low-cristobalite SiO2(101) (single-silanol coverage: 4.9 nm⁻²), band of the Si-O stretch of OH bonded to Si (mixed with the motion of the slab's own bonds; the higher in wavenumber of 2 such; one mode per cell) at the reacting site after the step O-HfCl3* + H2O2 → O-HfCl2(OOH)* + HCl (earlier: HfCl4 binds at O-H and loses Cl as HCl), cell covering 1.6 square nanometres
functional: PBEsol
remark: not checked against measurements; the product may have lower forms
infrared intensity I_⊥ (per cell, field perpendicular to the surface plane): 0.2 km/mol